Computed values

1. Si9Ge3N16 in P1, neutral Ge-on-Si antisite (site 9 of 9), 28-atom cell, from the pure elements: AM05 (remark: doubtful: it includes the strain energy of another functional's geometry) energy of formation 2.64 eV